crystal	case	method	remark	result
unmodified platinum (111)	ordered monolayer of the sulfonic acid C6H6O3S (R-SO3H → RSO3* + ½ H2, R = phenyl)	BEEF-vdW on rev-vdW-DF2 geometries	not checked against measurements; a small difference, which magnifies errors; at one density or more, includes a rearrangement of the surface	incremental reaction energy per added molecule (3.75 → 4.28 nm⁻², negative if exothermic) 0.1 eV; incremental reaction energy per added molecule (4.28 → 5.00 nm⁻², negative if exothermic) 0.3 eV
hydroxylated α-Al2O3(1-102) with terminal and bridging OH densities of 4.1 and 4.1 nm⁻² respectively	ordered monolayer of the aminosilane C22H49NSi (O-H* + R-SiMe2(NMe2) → O-SiMe2R* + HNMe2, R = octadecyl)	optB88-vdW on rev-vdW-DF2 geometries	not checked against measurements; a small difference, which magnifies errors	incremental reaction energy per added molecule (2.05 → 2.74 nm⁻², negative if exothermic) -2.1 eV
bare Ta(110)	ordered monolayer of the thiol C6HF5S (R-SH → RS* + ½ H2, R = pentafluorophenyl)	rev-vdW-DF2	not checked against measurements; a small difference, which magnifies errors; at one density or more, a packing with broken molecules is lower, so the layer may not last	incremental reaction energy per added molecule (3.72 → 4.35 nm⁻², negative if exothermic) -2.8 eV
unmodified HfO2(001) in the monoclinic phase	ordered monolayer of the thiol C6H5F9S (R-SH → RS* + H*, R = 1H,1H,2H,2H-perfluorohexyl, H* on a surface anion)	rev-vdW-DF2	not checked against measurements; the surface may rebuild to a lower form; a small difference, which magnifies errors	incremental reaction energy per added molecule (2.53 → 3.79 nm⁻², negative if exothermic) -1.6 eV
bare monoclinic ZrO2(001)	ordered monolayer of the carboxylic acid C5H10O2 (R-COOH → RCOO* + H*, R = butyl, H* on a surface anion)	BEEF-vdW on rev-vdW-DF2 geometries	not checked against measurements; the surface may rebuild to a lower form; a small difference, which magnifies errors; at one density or more, includes a rearrangement of the surface	incremental reaction energy per added molecule (2.48 → 3.73 nm⁻², negative if exothermic) -1.0 eV
unmodified nickel (111)	ordered monolayer of the carboxylic acid C11H5F17O2 (R-COOH → RCOO* + ½ H2, R = 1H,1H,2H,2H-perfluorodecyl)	BEEF-vdW on rev-vdW-DF2 geometries	not checked against measurements; a small difference, which magnifies errors	incremental reaction energy per added molecule (2.40 → 2.75 nm⁻², negative if exothermic) -1.5 eV; incremental reaction energy per added molecule (2.75 → 3.21 nm⁻², negative if exothermic) -2.0 eV
bare tetragonal SrTiO3(001), SrO-ended	ordered monolayer of the thiol C12H26S (R-SH → RS* + H*, R = dodecyl, H* on a surface anion)	rev-vdW-DF2	not checked against measurements; a small difference, which magnifies errors; at one density or more, protons moved, so the layer isn't quite the equation's product	incremental reaction energy per added molecule (3.30 → 4.95 nm⁻², negative if exothermic) -1.8 eV
uncoated wurtzite-phase ZnO (10-10)	ordered monolayer of the carboxylic acid C9H18O2 (R-COOH → RCOO* + H*, R = octyl, H* on a surface anion)	optB88-vdW on rev-vdW-DF2 geometries	not checked against measurements; a small difference, which magnifies errors	incremental reaction energy per added molecule (2.98 → 3.98 nm⁻², negative if exothermic) -2.2 eV; incremental reaction energy per added molecule (3.98 → 4.47 nm⁻², negative if exothermic) -2.2 eV
unmodified copper (110)	ordered monolayer of the thiol C4H10S (R-SH → RS* + ½ H2, R = butyl)	BEEF-vdW on rev-vdW-DF2 geometries	not checked against measurements; without the metal adatoms that real thiolates bind; a thicker slab binds a little more weakly; a small difference, which magnifies errors	incremental reaction energy per added molecule (3.72 → 4.46 nm⁻², negative if exothermic) -2.2 eV; incremental reaction energy per added molecule (4.46 → 5.58 nm⁻², negative if exothermic) -1.1 eV
Si(111), with one OH on each top Si atom	ordered monolayer of the aminosilane C14H16F17NSi (O-H* + R-SiMe2(NMe2) → O-SiMe2R* + HNMe2, R = 1H,1H,2H,2H-perfluorodecyl)	optB88-vdW on rev-vdW-DF2 geometries	not checked against measurements; a small difference, which magnifies errors	incremental reaction energy per added molecule (2.23 → 2.61 nm⁻², negative if exothermic) -1.3 eV; incremental reaction energy per added molecule (2.61 → 3.13 nm⁻², negative if exothermic) -0.1 eV